DFT results

ZrSiO4 (I41/amd), F on O's site next to P on Si's site, charge -1, spin 1/2, about C1 symmetry, nucleus: O with 1 Si at 1.62 Å and 2 Zr at 2.12 to 2.33 Å, 2.33 Å from the atom with the most spin | r²SCAN on HSE06 geometries (remark: this charge is never the stable one) | electric quadrupole interaction constant eQV_zz/h of O-17: -2.74 MHz | atomic spin population (Voronoi partitioning): 0.011 electrons
monoclinic ZrO₂ (P2₁/c), C substituting for O neighboring Mg substituting for Zr, charge 0, spin 1, on the O site with 3 Zr at a mean 2.09 Å, about C1 symmetry, nucleus: O with 3 Zr at 2.03 to 2.13 Å, 2.76 Å from the atom with the most spin | r²SCAN on HSE06 geometries (remark: the sign means little, as η is near 1) | electric quadrupole interaction constant eQV_zz/h of O-17: -0.56 MHz